First-principles data

InN4ScY2 (No. 10) by GGA-PBEsol => average volume per atom 13 Å^3/atom